| Crystal | Symmetry | System | Functional | Remark | Result |
|---|---|---|---|---|---|
| short-circuited TiN(111)/Hf0.5Zr0.5O2(001)/TiN(111) capacitor with a polar Pca2_1 film and Ti-terminated electrodes | - | single-domain ordered-alloy slab with 10 cation planes, rock-salt-structured TiN strained to match it, abrupt contacts, P = 0 for cubic fluorite | TASK on r2SCAN+rVV10 geometries | not checked against measurements; the film became distorted at an interface | out-of-plane electric field in the film (negative when opposite to the polarization) -2.7 MV/cm |
| protonolysis reaction SiH2I2(g) + H2O2(g) → SiHI2OOH(g) + H2(g) | - | - | ωB97X-D3(BJ) | - | ΔS‡(298 K, 1 bar) relative to separated reactants on the singlet surface -160.6 J/(mol K); ΔZPE‡ (singlet, relative to separated reactants) -6.9 kJ mol⁻¹ |
| reaction Ti(CH2)(CH3)Cp2* → Ti(CH3)Cp2* + CH2* on Si-terminated C49-TiSi2(021) (axes a < c < b) | - | - | r2SCAN+rVV10//rev-vdW-DF2 | this method puts whole depositions too far uphill | ΔE_rxn (species adsorbed separately) 0.08 eV |
| 4H-SiC (P63mc) with Be on 6.25% of the C sites (3.0×10²¹ cm⁻³) | - | periodic array of neutral dopants, site beside 4 Si (quasi-cubic), at the undoped r2SCAN lattice, site symmetry 3m, no spin-orbit coupling | r2SCAN | not checked against measurements; another form is close in energy, and other methods may prefer it; the moment in the relaxation may come from a coarse k-mesh | magnetic moment per dopant atom 0.27 Bohr magnetons |
| non-crystalline HfO2 confined between the (001) faces of two Ti3AlC electrodes | - | O atom (bonded to 4 Hf at 2.09 to 2.49 Å; 3.9 Å from the defect's centre; 4.2 Å into the amorphous HfO2 from the electrode's outer plane) at interstitial O (1.2 Å outside the electrode's outer plane) in a stack | PBEsol ΔSCF on r2SCAN geometries | atoms' shifts narrowly missed their lab check; one small model of the interface; includes a wider rearrangement of the stack; the stack's own moments are left out; the shift's zero is unsure by a few tenths of an eV | O 1s XPS peak shift toward higher binding energy relative to the mean line of defect-free a-HfO2 at 3–5.5 Å from the metal 0.13 eV; O 1s initial-state BE shift relative to the average for atoms between 3 and 5.5 Å from the metal in pristine amorphous HfO2 0.13 eV; final-state contribution to the O 1s core-level shift relative to the average line 3 to 5.5 Å from the metal in defect-free amorphous HfO2 0.00 eV |
| bare (110) face of InP | - | C atom (bonded to O and 2 C) of intact adsorbed hexafluoroacetylacetone (enol), areal coverage of 0.68 per square nanometer | r2SCAN ΔSCF on r2SCAN+rVV10 geometries | its lab check passed, but had no case like this | C 1s BE (vs. E_vac of the adsorbate-free surface, one-point calibration to experiment) 291.09 eV |
| an extra Ru atom in amorphous TeO2 | - | charge +4, mean over cells' lowest sites | r2SCAN | a learned potential made the glass | Bader effective charge of Ru, positive for electron loss 1.87 e; net spin moment 2 Bohr magnetons |
| initially clean TiO2-terminated tetragonal SrTiO3(001) slab with 2.5 HCl per square nanometre adsorbed | - | 1.21 nm² slab cell | RPBE//r2SCAN+rVV10 | - | ΔE_vac vs. the unmodified surface (referenced to the potential deep in the slab) 1.33 eV |
| monoclinic ZrO2 | P21/c | Ga on Zr's site next to a vacancy of O, charge 0, spin 1/2, on the O site with 3 Zr at a mean 2.09 Å, about C1 symmetry, nucleus: O with 1 Ga at 2.01 Å and 2 Zr at 2.04 to 2.07 Å, 3.67 Å from the atom with the most spin | HSE06 | this charge is never the stable one | atomic p spin population ρ_p (PAW sphere) 0.016 electrons |
| α-quartz silicon dioxide | - | (Mg_Si + C_Si) complex, most stable geometry for each charge state | HSE06 | not checked against measurements | transition level ε(1-/2-) measured from the VBM 3.43 eV |
| interstitial H near the interface of amorphous SiO2 on β-Ga2O3(-201) | - | 5.2 Å into the β-Ga2O3 from interface 2, bonded to 1 O at charge +1, bonded to 2 Ga at charge -1, Fermi level at the VBM of β-Ga2O3, against H2 molecules | HSE06 | one site in one model; the H stays a proton, with its electrons on the stack's own atoms; not checked against measurements | defect formation energy E_f for q = 0 1.88 eV |
| rhombohedral lanthanum aluminum oxide | - | Cu_Al, spin-polarized, total moment 2 μB at charge state 0 and 1 μB at charge state -1 | HISS + one-dimensional multiphonon theory with HSE06 coupling | other routes probably dominate; such values missed their lab check badly, and real capture can be far faster | hole-capture cross section of the -1 charge state at 300 K, direct multiphonon process 7.9e-18 cm² |